First-principles data

1. AgCr2As2S4 (space group R-3m, rhombohedral): r2SCAN meta-GGA (remark: the magnetic order is undecided) net moment 0.61 μB/atom
2. BaIn4O7 (space group Cmcm, orthorhombic): HSEsol net moment 0.00 μB/atom
3. Zn9Ge8Ta2O30 (space group R3, rhombohedral): NEVPT2 energy of Ni²⁺'s ³T2 band 1.33 eV, energy of Ni²⁺'s ³T1(F) band 2.21 eV, energy of Ni²⁺'s ³T1(P) band 3.74 eV
4. HfPt5Si (001) (space group P4/mmm, tetragonal): r2SCAN meta-GGA work function 5.24 eV
5. Cs2Cu2TiSiO6 (010) (space group P2/c, monoclinic): r2SCAN+rVV10 semilocal ionisation energy 1.72 eV, semilocal electron affinity 0.19 eV
6. CrSiTeO8 (001) (space group P-1, triclinic): HSE06, as a correction to r2SCAN+rVV10 ionisation energy by HSE06 9.97 eV, electron affinity by HSE06 at the most stable face 6.05 eV
7. Th4Fe4AlSi3 (001) (space group P4mm, tetragonal): RPBE (remark: on the first side of (001), next to Al and Th) barrier to splitting adsorbed N2 in RPBE 0.87 eV
8. Gd3AlO (space group Pm-3m): r2SCAN meta-GGA energy of formation -1.43 eV/atom
9. thallium bismuth telluride (TlBiTe2) (space group R-3m, rhombohedral): r2SCAN+rVV10 density 7.97 g/cm³, energy above competing phases -37 meV/atom, cohesive energy 2.80 eV/atom; vs experiment: density = 8.06 g/cm³
10. WIr8Tl (space group Cmcm, orthorhombic): r2SCAN meta-GGA net moment 0.00 μB/atom
11. Cs8Pb7SnO12 (space group P2_1/m, monoclinic): HSE06 hybrid DFT energy of formation -1.22 eV/atom
12. Li10Lu10O19 (space group P2_1/m, monoclinic): r2SCAN meta-GGA net moment 0.00 μB/atom
13. V4W3MoO22 (space group P1, triclinic): r2SCAN+rVV10 net moment 0.00 μB/atom
14. Sc12Co2OsSnSi2 (space group Immm): r2SCAN meta-GGA volume 20.1 Å³/atom
15. Sc6Rh8Pb3 (space group P4/mmm, tetragonal): r2SCAN meta-GGA volume 18.0 Å³/atom
16. YOsIr (space group Imma, orthorhombic): r2SCAN meta-GGA volume 17.9 Å³/atom
17. Mg2InAsTe2 (space group P6_3mc, hexagonal): r2SCAN+rVV10 shear modulus 16 GPa, Young's modulus 43 GPa
18. yttrium hydride oxide (YHO) (space group Pnma, orthorhombic): r2SCAN meta-GGA bulk modulus 124 GPa
19. LiBiO2 (space group Ibam, orthorhombic): HSE06 hybrid DFT computed least direct gap 3.17 eV
20. Sc3TiRh4SbTe3 (space group P-43m), (111) surface: r2SCAN+rVV10 (remark: may be polar) surface energy 1.73 J/m2
21. KAlGeO4 (space group P2_1, monoclinic): HSE06 hybrid DFT computed band gap 4.91 eV
22. LaYN2 (210) (space group Pna2_1, orthorhombic): r2SCAN meta-GGA surface energy 1.04 J/m2
23. SrCa3Se4 (space group Cmmm, orthorhombic): HSE06 hybrid DFT computed least direct gap 2.97 eV, computed band gap with spin-orbit coupling 2.83 eV
24. Y13Ir3O24 (space group R-3, rhombohedral): HSE06 hybrid DFT volume 13.9 Å³/atom